Computed values

DFT-LDA predicts that BTe [Fmm2, #42] (remark: doubtful) has a hole conductivity effective mass (directional harmonic mean) of 0.279 mₑ. vdW-DF2 gives TaAu3 [Pmmn, #59] a ΔH_f of 0.07 eV atom⁻¹. GGA-PBEsol gives Ti4SiC2N3 [R3m, #160] a calculated band-gap energy of 0.00 eV. rev-vdW-DF2 predicts that Hf2SnS4Se2 [P3m1, #156] (+1.5% biaxial strain parallel to (0001)) has a cell volume per atom of 23.9 Å^3/atom. DSH gives cadmium(II) telluride (CdTe) [P-3m1, #164] (remark: doubtful: the step to a band edge, which was taken from another method's bands, may not hold here) a calculated band-gap energy of 1.71 eV. Measurements on CdTe (F-43m) find a band gap of 1.5 eV (bulk). rev-vdW-DF2 predicts that In3Ga5Se5S3 [P3m1] (at 1 GPa) has a calculated direct gap E_g,dir of 0.574 eV. GGA-PBEsol gives tellurium (Te) [Pm-3m, #221] (at 1.5 GPa) a density of states N(E) averaged over approximately E_F ± 0.2 eV of 0.528 states/eV per atom and an average v_F of 16.56 10⁵ m/s. HSE06 hybrid DFT predicts that ordered GaAs0.75Sb0.25 [R3m, #160] has a calculated band-gap energy of 0.36 eV. When GaAs0.75Sb0.25 (alloy, F-43m) is measured, the band gap is 1.08 eV (film, 300 K, photoemission).